DFT results

largely disordered CaMo on amorphous HfSiO4 with 7 O/nm² between them by r²SCAN with HSE06 band edges (remark: a learned potential made the glass; doubtful) → p-type Schottky barrier 5.014 eV
ZrO₂/crystalline WZrN₂ interface, interfacial oxygen 7 nm⁻² by r²SCAN with HSE06 band edges (remark: a learned potential made the glass; doubtful) → p-type Schottky barrier 3.442 eV
Si₀.₉Al₀.₁N₁.₃/4H-SiC interface by r²SCAN with hybrid band edges (remark: a learned potential made the glass) → valence-edge offset (barrier for holes) 0.553 eV
HfSiO₄/crystalline HfYN₂ interface by r²SCAN with HSE06 band edges (remark: a learned potential made the glass; doubtful) → p-type Schottky barrier 4.984 eV
HfO₂/OsW interface by r²SCAN with HSE06 band edges (remark: a learned potential made the glass; doubtful) → p-type Schottky barrier 3.662 eV
Ta₀.₇La₀.₃O₁.₆N₀.₄/4H-SiC interface by r²SCAN with hybrid band edges (remark: a learned potential made the glass) → valence-edge offset (barrier for holes) 1.132 eV
HfO₂/crystalline WZrC₂ interface, interfacial oxygen 4.5 nm⁻² by r²SCAN with HSE06 band edges (remark: a learned potential made the glass; doubtful) → p-type Schottky barrier 4.048 eV
SiO₂/Sc₃Pt interface by r²SCAN with HSE06 band edges (remark: a learned potential made the glass; doubtful) → p-type Schottky barrier 5.978 eV
SiO₂/W₃Cr interface by r²SCAN with HSE06 band edges (remark: a learned potential made the glass; doubtful) → p-type Schottky barrier 5.037 eV
ML BiOBr/HfTe₂ interface by r²SCAN+rVV10 with HSE06 band edges (remark: this method failed a lab check: a barrier's change between two contacts, against spectra) → p-type Schottky barrier 3.093 eV
amorphous Dy0.9Si0.1O1.33N0.15 on 4H-SiC by r²SCAN with hybrid band edges (remark: a learned potential made the glass; 4f levels left out) → valence-edge offset (barrier for holes) 1.296 eV
largely disordered Au3Cr on amorphous ZrO2 with 2 O/nm² between them by r²SCAN with HSE06 band edges (remark: a learned potential made the glass; doubtful) → p-type Schottky barrier 2.934 eV
HfO₂/largely disordered RuZr interface, interfacial oxygen 2 nm⁻² by r²SCAN with HSE06 band edges (remark: a learned potential made the glass; doubtful) → p-type Schottky barrier 4.22 eV
Co3Mg on amorphous HfO2 by r²SCAN with HSE06 band edges (remark: a learned potential made the glass; doubtful) → p-type Schottky barrier 4.313 eV
AlCr on amorphous Al2O3 by r²SCAN with HSE06 band edges (remark: a learned potential made the glass; doubtful) → p-type Schottky barrier 4.695 eV
LaMg on amorphous ZrO2 by r²SCAN with HSE06 band edges (remark: a learned potential made the glass; doubtful) → p-type Schottky barrier 4.338 eV